Calculated properties

Q: What does HSE06 on r2SCAN geometries give for an O atom (bonded to 4 Zn; 3.97 Å from the defect) at interstitial H (charge -1; as a hydroxyl; nearest metals Zn at 2.4 Å, Zn at 2.4 Å, Zn at 2.4 Å, Zn at 2.6 Å and Zn at 2.7 Å) in amorphous indium zinc oxide with an atomic In:Zn ratio of 1:5 (remark: such values missed their lab check; a learned potential made the glass; metals trap two of the electrons, and in HSE06 such forms are almost never as stable as charge +1; includes a lasting rearrangement of the glass)?
A: The quadrupole coupling C_Q of ¹⁷O is 1.19 MHz.

Task: estimate the HSE06 on r2SCAN geometries result for an O atom (bonded to 2 In and 1 Zn; to 3 In and 1 Zn without the defect; 1.63 Å from the defect) at an O vacancy (charge 0; the missing O was bonded to 3 In and 1 Zn; nearest metals In at 2.0 Å, In at 2.1 Å, In at 2.5 Å, Zn at 2.8 Å and In at 3.0 Å) in amorphous In-Zn oxide (In:Zn = 2:1) (remark: such values missed their lab check; a learned potential made the glass; it may ionize in a larger cell).
Answer: quadrupole coupling C_Q of ¹⁷O -4.80 MHz

Task: estimate the LAK on r2SCAN geometries result for an O atom (bonded to 2 Ga and 1 Zn; 3.68 Å from the defect) at interstitial H (charge +1; as a hydroxyl; nearest metals Zn at 2.4 Å, Zn at 2.4 Å, Zn at 2.5 Å, In at 2.8 Å and Ga at 2.8 Å) in amorphous In-Ga-Zn oxide (In:Ga:Zn = 1:3:6) (remark: such values missed their lab check; a learned potential made the glass; includes a lasting rearrangement of the glass).
Answer: quadrupole coupling C_Q of ¹⁷O 4.23 MHz

Q: What does HSE06 on r2SCAN geometries give for an O atom (bonded to 3 Ga; 2.85 Å from the defect) at an O vacancy holding one H (charge +1; as H on metal; the missing O was bonded to 1 In and 3 Ga; nearest metals Ga at 1.9 Å, Ga at 2.1 Å, Ga at 2.5 Å, In at 2.5 Å and Ga at 3.2 Å) in a-In–Ga–Zn–O with cation ratio In:Ga:Zn = 1:4:1 (remark: such values missed their lab check; a learned potential made the glass)?
A: The quadrupole coupling C_Q of ¹⁷O is 4.83 MHz.

Task: estimate the HSE06 on r2SCAN geometries result for an O atom (bonded to 4 In; 2.69 Å from the defect) at an O vacancy holding one H (charge -1; as H on metal; the missing O was bonded to 3 In and 1 Ga; nearest metals In at 1.8 Å, Ga at 1.9 Å, In at 2.4 Å, In at 2.8 Å and In at 3.4 Å) in a-In–Ga–Zn–O with cation ratio In:Ga:Zn = 10:1:1 (remark: such values missed their lab check; a learned potential made the glass; it may ionize in a larger cell; metals trap two of the electrons, and in HSE06 such forms are almost never as stable as charge +1; the sign means little, as η is near 1).
Answer: quadrupole coupling C_Q of ¹⁷O -2.42 MHz

Q: What does HSE06 on r2SCAN geometries give for an O atom (bonded to 1 In and 2 Ga; 2.91 Å from the defect) at an O vacancy (charge 0; the missing O was bonded to 1 In and 3 Ga; nearest metals Ga at 1.6 Å, Ga at 1.7 Å, Ga at 2.3 Å, In at 2.7 Å and Ga at 3.2 Å) in amorphous In-Ga oxide (In:Ga = 1:2) (remark: such values missed their lab check; a learned potential made the glass)?
A: The quadrupole coupling C_Q of ¹⁷O is 5.98 MHz.

Task: estimate the HSE06 on r2SCAN geometries result for an O atom (bonded to 2 Ga and 1 Zn; 3.03 Å from the defect) at an O vacancy (charge +2; the missing O was bonded to 2 Ga and 1 Zn; nearest metals Ga at 1.9 Å, Zn at 2.3 Å, Ga at 2.6 Å, Zn at 3.2 Å and Zn at 3.2 Å) in a-In–Ga–Zn–O with cation ratio In:Ga:Zn = 1:2:1 (remark: such values missed their lab check; a learned potential made the glass).
Answer: quadrupole coupling C_Q of ¹⁷O 6.28 MHz

Task: estimate the LAK on r2SCAN geometries result for an O atom (bonded to 2 In and 2 Zn; 3.12 Å from the defect) at an O vacancy holding one H (charge -1; as H on metal; the missing O was bonded to 1 In and 2 Zn; nearest metals Zn at 1.7 Å, In at 1.9 Å, Zn at 2.0 Å, Zn at 3.1 Å and Zn at 3.4 Å) in amorphous indium zinc oxide with an atomic In:Zn ratio of 1:1 (remark: such values missed their lab check; a learned potential made the glass; it may ionize in a larger cell; metals trap two of the electrons, and in HSE06 such forms are almost never as stable as charge +1).
Answer: quadrupole coupling C_Q of ¹⁷O 2.35 MHz

Q: What does LAK on r2SCAN geometries give for an O atom (bonded to 2 In and 2 Zn; 3.67 Å from the defect) at interstitial H (charge -1; as a hydroxyl; nearest metals Zn at 2.3 Å, Zn at 2.4 Å, Zn at 2.5 Å, In at 2.9 Å and Zn at 2.9 Å) in a-In–Ga–Zn–O with cation ratio In:Ga:Zn = 5:1:6 (remark: such values missed their lab check; a learned potential made the glass; it may ionize in a larger cell; metals trap two of the electrons, and in HSE06 such forms are almost never as stable as charge +1; includes a lasting rearrangement of the glass)?
A: The quadrupole coupling C_Q of ¹⁷O is -1.49 MHz.

Task: estimate the LAK on r2SCAN geometries result for an O atom (bonded to 2 In and 1 Ga at 1.88 to 2.15 Å) in amorphous indium gallium oxide with an atomic In:Ga ratio of 1:5 (melt-quench model no. 3, without defects) (remark: such values missed their lab check; a learned potential made the glass).
Answer: quadrupole coupling C_Q of ¹⁷O 5.03 MHz

Task: estimate the DFT (r2SCAN) result for an O atom (bonded to 2 Ga and 2 Zn; 2.73 Å from the defect) at an O vacancy (charge +2; the missing O was bonded to 4 Zn; nearest metals Zn at 1.8 Å, Zn at 2.1 Å, Zn at 2.4 Å, Zn at 2.5 Å and Ga at 3.0 Å) in amorphous gallium zinc oxide with an atomic Ga:Zn ratio of 1:1 (remark: such values missed their lab check; a learned potential made the glass).
Answer: quadrupole coupling C_Q of ¹⁷O 3.08 MHz and field-gradient asymmetry η 0.27

Task: estimate the LAK on r2SCAN geometries result for an O atom (bonded to 3 In at 2.03 to 2.09 Å) in amorphous indium zinc oxide with an atomic In:Zn ratio of 5:1 (melt-quench model no. 7, without defects) (remark: such values missed their lab check; a learned potential made the glass).
Answer: quadrupole coupling C_Q of ¹⁷O 4.77 MHz

Task: estimate the DFT (r2SCAN) result for an O atom (bonded to 1 In and 2 Zn; 3.05 Å from the defect) at an O vacancy holding one H (charge +1; as H on metal; the missing O was bonded to 1 In, 1 Ga and 2 Zn; nearest metals Zn at 1.9 Å, Zn at 2.0 Å, Ga at 2.1 Å, In at 2.4 Å and In at 3.3 Å) in a-In–Ga–Zn–O with cation ratio In:Ga:Zn = 2:3:1 (remark: such values missed their lab check; a learned potential made the glass).
Answer: quadrupole coupling C_Q of ¹⁷O 4.70 MHz and field-gradient asymmetry η 0.71

Q: What does r2SCAN with semicore states give for an O atom (bonded to 3 In and 1 Ga at 2.04 to 2.18 Å) in amorphous indium gallium oxide with an atomic In:Ga ratio of 3:1 (melt-quench model no. 7, without defects) (remark: such values missed their lab check; a learned potential made the glass)?
A: The quadrupole coupling C_Q of ¹⁷O is 1.13 MHz.

Q: What does LAK on r2SCAN geometries give for an O atom (bonded to 3 Ga; 3.85 Å from the defect) at interstitial H (charge -1; as a hydroxyl; nearest metals Zn at 2.5 Å, Ga at 2.5 Å, Ga at 2.6 Å, Ga at 2.6 Å and Ga at 2.8 Å) in amorphous Ga-Zn oxide (Ga:Zn = 5:1) (remark: such values missed their lab check; a learned potential made the glass; metals trap two of the electrons)?
A: The quadrupole coupling C_Q of ¹⁷O is 5.26 MHz.

Task: estimate the DFT (r2SCAN) result for an O atom (bonded to 1 In and 2 Ga; to 2 In and 2 Ga without the defect; 2.59 Å from the defect) at interstitial H (charge -1; as a hydroxyl; nearest metals Ga at 2.3 Å, Ga at 2.5 Å, In at 2.6 Å, In at 3.1 Å and In at 3.2 Å) in a-In–Ga–Zn–O with cation ratio In:Ga:Zn = 3:2:1 (remark: such values missed their lab check; a learned potential made the glass; metals trap two of the electrons, and in HSE06 such forms are almost never as stable as charge +1; includes a lasting rearrangement of the glass).
Answer: quadrupole coupling C_Q of ¹⁷O 5.53 MHz and field-gradient asymmetry η 0.53

Task: estimate the DFT (r2SCAN) result for an O atom (bonded to 2 In and 2 Zn; 3.88 Å from the defect) at interstitial H (charge -1; as a hydroxyl; nearest metals Ga at 2.3 Å, In at 2.7 Å, Zn at 2.7 Å, In at 2.9 Å and In at 3.0 Å) in a-In–Ga–Zn–O with cation ratio In:Ga:Zn = 2:1:3 (remark: such values missed their lab check; a learned potential made the glass; the structure isn't a minimum in HSE06; it may ionize in a larger cell; metals trap two of the electrons, and in HSE06 such forms are almost never as stable as charge +1; the sign means little, as η is near 1).
Answer: quadrupole coupling C_Q of ¹⁷O -2.03 MHz and field-gradient asymmetry η 0.95

Q: What does HSE06 on r2SCAN geometries give for an O atom (bonded to 1 Ga and 2 Zn; 2.94 Å from the defect) at an O vacancy with one H 2.8 Å away (charge -1; as H on metal; the missing O was bonded to 2 Ga and 1 Zn; the metals nearest to the vacant site are Ga at 1.5 Å, Ga at 1.5 Å, Zn at 2.6 Å, Ga at 3.5 Å and Zn at 3.5 Å) in amorphous gallium zinc oxide with an atomic Ga:Zn ratio of 2:1 (remark: such values missed their lab check; a learned potential made the glass; metals trap two of the electrons)?
A: The quadrupole coupling C_Q of ¹⁷O is 4.79 MHz.

Q: What does LAK on r2SCAN geometries give for an O atom (neighbours Ga at 1.81 Å (which has 3 O), Zn at 1.93 Å (4 O), Zn at 1.98 Å (4 O); 2.87 Å from the defect) at an O vacancy holding one H (charge +1; as H on metal; the missing O was bonded to 1 Ga and 3 Zn; nearest metals Zn at 1.9 Å, Ga at 2.0 Å, Zn at 2.0 Å, Zn at 2.4 Å and Zn at 3.1 Å) in amorphous gallium zinc oxide with an atomic Ga:Zn ratio of 1:5 (remark: such values missed their lab check; a learned potential made the glass)?
A: The quadrupole coupling C_Q of ¹⁷O is 4.75 MHz and the field-gradient asymmetry η is 0.13.

Task: estimate the HSE06 on r2SCAN geometries result for an O atom (bonded to 1 In, 1 Ga and 2 Zn; to 2 In, 1 Ga and 1 Zn without the defect; 3.15 Å from the defect) at interstitial H (charge -1; as a hydroxyl; nearest metals Zn at 2.4 Å, Zn at 2.5 Å, Ga at 2.9 Å, Ga at 3.2 Å and In at 3.3 Å) in a-In–Ga–Zn–O with cation ratio In:Ga:Zn = 3:1:2 (remark: such values missed their lab check; a learned potential made the glass; it may ionize in a larger cell; metals trap two of the electrons, and in HSE06 such forms are almost never as stable as charge +1; includes a lasting rearrangement of the glass).
Answer: quadrupole coupling C_Q of ¹⁷O -3.48 MHz

Q: What does r2SCAN with semicore states give for an O atom (bonded to 3 In and 1 Zn at 2.01 to 2.19 Å) in amorphous indium zinc oxide with an atomic In:Zn ratio of 1:2 (melt-quench model no. 7, without defects) (remark: such values missed their lab check; a learned potential made the glass; the sign means little, as η is near 1)?
A: The quadrupole coupling C_Q of ¹⁷O is -1.26 MHz.

Q: What does r2SCAN with semicore states give for an O atom (bonded to 3 In and 1 Zn at 2.15 to 2.24 Å) in amorphous In-Ga-Zn oxide (In:Ga:Zn = 4:1:1) (defect-free, quenched sample 6) (remark: such values missed their lab check; a learned potential made the glass)?
A: The quadrupole coupling C_Q of ¹⁷O is -0.93 MHz.

Task: estimate the HSE06 on r2SCAN geometries result for an O atom (bonded to 3 In; to 4 In without the defect; 2.60 Å from the defect) at two interstitial H from a split H2 (charge 0; as one H on metal and a hydroxyl; the metals nearest to either H are In at 1.7 Å, In at 2.7 Å, In at 2.8 Å, In at 2.9 Å and In at 3.2 Å) in In2O3 in the amorphous state (remark: such values missed their lab check; a learned potential made the glass; includes a lasting rearrangement of the glass).
Answer: quadrupole coupling C_Q of ¹⁷O -3.31 MHz

Q: What does DFT (r2SCAN) give for an O atom (bonded to 1 In and 2 Ga; 3.89 Å from the defect) at an O vacancy holding one H (charge -1; as H on metal; the missing O was bonded to 2 Ga and 1 Zn; nearest metals Ga at 1.6 Å, Zn at 1.7 Å, Ga at 1.9 Å, Ga at 2.9 Å and Zn at 3.4 Å) in a-In–Ga–Zn–O with cation ratio In:Ga:Zn = 1:3:2 (remark: such values missed their lab check; a learned potential made the glass; it may ionize in a larger cell; metals trap two of the electrons, and in HSE06 such forms are almost never as stable as charge +1)?
A: The quadrupole coupling C_Q of ¹⁷O is -3.59 MHz and the field-gradient asymmetry η is 0.21.

Task: estimate the r2SCAN with semicore states result for an O atom (bonded to 2 In and 1 Ga at 1.85 to 2.28 Å) in amorphous In-Ga oxide (In:Ga = 2:1) (defect-free, quenched sample 5) (remark: such values missed their lab check; a learned potential made the glass).
Answer: quadrupole coupling C_Q of ¹⁷O 4.92 MHz

Task: estimate the LAK on r2SCAN geometries result for an O atom (bonded to 1 Ga and 3 Zn; 3.04 Å from the defect) at an O vacancy holding two H (charge 0; as two H on metals; the missing O was bonded to 1 In, 1 Ga and 1 Zn; nearest metals Ga at 1.7 Å, Zn at 2.1 Å, In at 2.2 Å, Zn at 3.4 Å and Ga at 3.5 Å) in a-In–Ga–Zn–O with cation ratio In:Ga:Zn = 2:1:2 (remark: such values missed their lab check; a learned potential made the glass).
Answer: quadrupole coupling C_Q of ¹⁷O 2.80 MHz

Task: estimate the DFT (r2SCAN) result for an O atom (bonded to 2 Ga and 2 Zn; 3.52 Å from the defect) at interstitial H (charge -1; as a hydroxyl; nearest metals Zn at 2.5 Å, Ga at 2.5 Å, Zn at 2.6 Å, Zn at 2.7 Å and Zn at 3.0 Å) in amorphous Ga-Zn oxide (Ga:Zn = 1:2) (remark: such values missed their lab check; a learned potential made the glass; metals trap two of the electrons, and in HSE06 such forms are almost never as stable as charge +1; includes a lasting rearrangement of the glass).
Answer: quadrupole coupling C_Q of ¹⁷O -2.94 MHz and field-gradient asymmetry η 0.45

Q: What does HSE06 on r2SCAN geometries give for an O atom (bonded to 3 Ga; 3.82 Å from the defect) at an O vacancy (charge +2; the missing O was bonded to 3 Ga; nearest metals Ga at 2.4 Å, Ga at 2.7 Å, Ga at 2.8 Å, Ga at 3.0 Å and Ga at 3.0 Å) in Ga2O3 in the amorphous state (remark: such values missed their lab check; a learned potential made the glass)?
A: The quadrupole coupling C_Q of ¹⁷O is 6.08 MHz.

Q: What does LAK on r2SCAN geometries give for an O atom (bonded to 3 In and 1 Zn; to 3 In without the defect; 3.55 Å from the defect) at interstitial H (charge -1; as a hydroxyl; nearest metals In at 2.4 Å, Ga at 2.5 Å, In at 2.8 Å, In at 2.8 Å and In at 3.2 Å) in a-In–Ga–Zn–O with cation ratio In:Ga:Zn = 2:1:1 (remark: such values missed their lab check; a learned potential made the glass; it may ionize in a larger cell; metals trap two of the electrons, and in HSE06 such forms are almost never as stable as charge +1; includes a lasting rearrangement of the glass)?
A: The quadrupole coupling C_Q of ¹⁷O is 3.60 MHz.

Q: What does DFT (r2SCAN) give for an O atom (bonded to 2 In and 2 Zn; 3.41 Å from the defect) (the higher in coupling of 2 such) at an O vacancy (charge +2; the missing O was bonded to 1 In, 1 Ga and 2 Zn; nearest metals Zn at 2.6 Å, In at 2.6 Å, Ga at 2.7 Å, Zn at 2.8 Å and Ga at 3.2 Å) in a-In–Ga–Zn–O with cation ratio In:Ga:Zn = 1:1:4 (remark: such values missed their lab check; a learned potential made the glass)?
A: The quadrupole coupling C_Q of ¹⁷O is 3.49 MHz and the field-gradient asymmetry η is 0.16.

Task: estimate the DFT (r2SCAN) result for an O atom (bonded to 2 In and 1 Ga; 2.88 Å from the defect) at an O vacancy holding two H (charge 0; as two H on metals; the missing O was bonded to 3 Ga; nearest metals Ga at 1.6 Å, Ga at 2.1 Å, Ga at 2.4 Å, In at 3.3 Å and Ga at 3.4 Å) in amorphous indium gallium oxide with an atomic In:Ga ratio of 1:1 (remark: such values missed their lab check; a learned potential made the glass; includes a lasting rearrangement of the glass).
Answer: quadrupole coupling C_Q of ¹⁷O 5.71 MHz and field-gradient asymmetry η 0.35

Q: What does DFT (r2SCAN) give for an O atom (bonded to 1 In, 2 Ga and 1 Zn; 2.93 Å from the defect) at interstitial H (charge +1; as a hydroxyl; nearest metals Ga at 2.4 Å, Zn at 2.5 Å, Ga at 3.2 Å, Ga at 3.3 Å and In at 3.4 Å) in amorphous InGaZnO4 (cooled at 270 K/ps) (remark: such values missed their lab check; a learned potential made the glass)?
A: The quadrupole coupling C_Q of ¹⁷O is -1.65 MHz and the field-gradient asymmetry η is 0.18.